The (112) surface of tetragonal SrCu2Sb2 in P4/nmm was studied in r2SCAN+rVV10, where its E_surf equals 0.7 J/m².
The (100) surface of cubic Fe7Al in Im-3m was studied in r²SCAN, where its E_surf equals 2.4 J/m².
The (11-2) surface of monoclinic Ac5Pd2O12 in C2/m was studied in r²SCAN, where its E_surf equals 0.7 J/m².
Within r²SCAN, the (10-11) surface of rhombohedral ZnAlSbTe in R3m (remark: may be polar) is found to have an E_surf of 0.7 J/m².
Within r²SCAN, the (0001) surface of rhombohedral SnV6O12 in R-3 is found to have an E_surf of 0.9 J/m².
Within r²SCAN, the (110) surface of tetragonal CuGaSiSe4 in I-4 is found to have an E_surf of 0.5 J/m².
Within r2SCAN+rVV10, the (011) surface of orthorhombic BaDyCuTe3 in Cmcm is found to have an E_surf of 0.5 J/m².
Within r2SCAN+rVV10, the (101) surface of tetragonal Ba8HfTi7O24 in I4mm is found to have an E_surf of 1.5 J/m².